crystal  symmetry  system  method  volume [Å³/atom]
hexagonal PdSbSr  #187  [1-100] axis strained uniaxially by +1%  r2SCAN-L  27.3